First-principles data

polar Pca2₁ ZrO2 with cation-site fractions of 3.12% Y and 3.12% Ta, σ = 0, Zr30YTaO64 SQS (one configuration), monodomain, direction 1 = longest axis, direction 3 = +P defined from the fluorite structure / HSE06 (remark: not checked against measurements) / elastic constant C44 89 GPa / elastic constant C55 81 GPa / elastic constant C66 120 GPa
polar orthorhombic ZrO2 (space group 29) with a cation-site C fraction of 3.12%, σ = 0, Zr31CO64 SQS (one configuration), monodomain, direction 1 = longest axis, direction 3 = +P defined from the fluorite structure / HSE06 (remark: not checked against measurements) / elastic constant C44 81 GPa / elastic constant C55 75 GPa / elastic constant C66 110 GPa
polar orthorhombic (Pca21) HfO2 with Zr on 50% of the cation sites, stress-free, one quasi-random Hf16Zr16O64 cell, single domain, axis 1 the long one and 3 along the polarization as counted from fluorite / HSE06 (remark: not checked against measurements) / elastic constant C44 95 GPa / elastic constant C55 88 GPa / elastic constant C66 130 GPa
HfO2 (polar orthorhombic Pca2₁) doped with Al on 6.25% of the cation sublattice and charge-balanced by vacancies on 1.56% of O sites, ε_biax = -2%, (001) film, one Hf30Al2O63 SQS, monodomain, axes: 1 long, 3 along P (P = 0 in fluorite) / LDA (remark: not checked against measurements) / elastic constant C44 78 GPa / elastic constant C55 84 GPa / elastic constant C66 131 GPa